First-principles data

formula; symmetry; functional; wavelength of the dip in reflectivity [nm]; reflectivity at the dip [%]
orthorhombic ScMg₂; Cmcm; DFT (r2SCAN); 420; 54
Sc2NiPt; P4/mmm; DFT (r2SCAN); 440; 28